First-principles data

| Compound | Space group | System | Theory | Remark | Result |
|---|---|---|---|---|---|
| single interstitial Hf atom in a-TiSi | - | relaxed from the largest voids, site-averaged | r2SCAN | a learned potential made the glass | QB(Hf) at the TS of the lowest-Ea hop 1.13 e; Bader atomic volume of Hf at the saddle point of the lowest-barrier jump 16.0 Å³; Hf magnetic moment at the saddle point of the easiest hop 0 μ_B; shortest interatomic distance to Hf at the saddle point of the minimum-barrier jump 2.57 Å |
| hexagonal Os | P6_3/mmc | Hf on a lattice site | r2SCAN | - | Bader charge on Hf 1.70 e; local magnetic moment on Hf 0 μ_B; defect relaxation volume 5.4 Å³; nearest Hf–Os separation 2.73 Å |
| monoclinic HfO2 | P2_1/c | Tc-for-Hf substitution, defect charge of +3 | r2SCAN | - | mean QTAIM charge q(Hf) of 4 atoms 3.5 Å from the centre of the defect 2.66 e; Bader charge on a single Hf atom at 3.6 Å from the defect centre 2.66 e; Bader charge on a single O atom at 3.6 Å from the defect centre -1.28 e; Bader charge on a single Hf atom at 4.0 Å from the defect centre 2.66 e; Bader charge on a single O atom at 4.3 Å from the defect centre -1.34 e |
| Re | P63/mmc | Hf on Re's site | r2SCAN | - | Bader charge on Hf 1.53 e; local magnetic moment on Hf 0 μ_B; defect relaxation volume 5.9 Å³; nearest Hf–Re separation 2.81 Å |